Compound, Case, Theory, Sb-Ge distance at the transition state (a bond that the reaction forms) [Å], C-Ge distance at the transition state (a bond that the reaction forms) [Å], Sb-C distance at the transition state (a bond that the reaction breaks) [Å], Lower bound on the transition state's imaginary frequency [cm-1]
otherwise H-covered Ge(001)-2×1, "reaction Sb(CH3)3(g) → Sb(CH3)2* + CH3* (dissociative adsorption) at the two atoms of one dimer (bare Ge and bare Ge), 2.56 nm² cell", r²SCAN+rVV10, 3.28, 2.22, 2.64, 168